compound & space group & theory & remark & energy of mixing ΔE$_{mix}$ (reference states: K$_2$Na$_2$OI$_2$ and K$_2$Na$_2$OCl$_2$, both in space group I4/mmm) [meV/atom] \\
\hline
Cl$_3$IK$_4$Na$_4$O$_2$ & Amm2 & r2SCAN meta-GGA & doubtful: the cell and its end members may not have kept one structure & 10.09 \\